DFT results

Task: estimate the PBEsol+DMFT at 600 K with a fixed double counting result for Ti2MnGa (F-43m) (double counting: fixed, bands: pbesol, kelvin: 600).
Answer: magnetic-ion contribution to the states at the poorer edge of the DMFT gap (0 if there is no gap or a wide band sets it) 0.00 %

Task: estimate the PBEsol+DMFT at 600 K with a fixed double counting result for Cr₃Ru₁₃Si₁₆ (R3) (double counting: fixed, bands: pbesol, kelvin: 600).
Answer: magnetic-ion contribution to the states at the poorer edge of the DMFT gap (0 if there is no gap or a wide band sets it) 0.00 %

Task: estimate the PBEsol+DMFT at 600 K with a fixed double counting result for VMn₅C₃ (P2/m) (double counting: fixed, bands: pbesol, kelvin: 600).
Answer: magnetic-ion contribution to the states at the poorer edge of the DMFT gap (0 if there is no gap or a wide band sets it) 0.00 %

Q: What does r2SCAN+DMFT at 600 K with a fixed double counting give for NbMn₂GaC₂ (P6₃/mmc) (double counting: fixed, bands: r2scan, kelvin: 600)?
A: The magnetic-ion contribution to the states at the poorer edge of the DMFT gap (0 if there is no gap or a wide band sets it) is 0.00 %.